DFT results

Calculations on the (110) surface of Pb5SSe2Te2 (I4mm) (8.8 Å film) with HSE06 yield an average distance from each atom to its closest neighbor of 2.875 Å, a film thickness (nucleus to nucleus) of 8.087 Å and a minimum interatomic distance of 2.710 Å.